Calculated properties

Task: estimate the r2SCAN result for La2Fe2O3S2 in I4/mmm.
Answer: nearest neighbours (Fe–O) 2.01 Å, nearest neighbours (La–O) 2.37 Å and nearest neighbours (Fe–S) 2.61 Å

Task: estimate the r²SCAN+rVV10 result for PaCs3Se4 in Cmmm.
Answer: nearest neighbours (Pa–Se) 2.67 Å and nearest neighbours (Cs–Se) 3.44 Å

Task: estimate the r2SCAN result for RuCoTiSi in F-43m.
Answer: nearest neighbours (Co–Si) 2.54 Å, nearest neighbours (Ti–Co) 2.54 Å and nearest neighbours (Ti–Ru) 2.54 Å

Task: estimate the r2SCAN result for YScCuAg in P4mm.
Answer: nearest neighbours (Sc–Cu) 2.80 Å, nearest neighbours (Sc–Ag) 2.93 Å and nearest neighbours (Y–Cu) 3.04 Å

Task: estimate the r²SCAN+rVV10 result for MnGdCsS3 in Cmcm.
Answer: nearest neighbours (Mn–S) 2.35 Å, nearest neighbours (Gd–S) 2.78 Å and nearest neighbours (Cs–S) 3.52 Å

Q: What does r2SCAN give for MnP3 in Pnma?
A: The nearest neighbours (P–P) is 2.22 Å and the nearest neighbours (Mn–P) is 2.24 Å.

Task: estimate the r²SCAN+U result for trigonal weberite GaMnNa2F7.
Answer: nearest neighbours (Ga–F) 1.86 Å, nearest neighbours (Mn–F) 2.08 Å and nearest neighbours (Na–F) 2.14 Å

Q: What does r2SCAN give for Er5Si4 in P2_1/c?
A: The nearest neighbours (Si–Si) is 2.44 Å and the nearest neighbours (Er–Si) is 2.81 Å.

Q: What does r2SCAN give for Ni9Sc5Si7 in P-6?
A: The nearest neighbours (Ni–Si) is 2.22 Å and the nearest neighbours (Sc–Si) is 2.65 Å.

Task: estimate the r²SCAN+U result for Na3Cr(BO3)(PO4) in P21/m.
Answer: nearest neighbours (B–O) 1.33 Å, nearest neighbours (P–O) 1.53 Å, nearest neighbours (Cr–O) 1.95 Å and nearest neighbours (Na–O) 2.23 Å

Task: estimate the r2SCAN result for Sc13Mg2 in P-1.
Answer: nearest neighbours (Sc–Mg) 3.00 Å and nearest neighbours (Sc–Sc) 3.04 Å

Q: What does r²SCAN+rVV10 give for PuSc3Rb4Te8 in R-3m?
A: The nearest neighbours (Sc–Te) is 2.97 Å, the nearest neighbours (Pu–Te) is 3.11 Å and the nearest neighbours (Rb–Te) is 3.52 Å.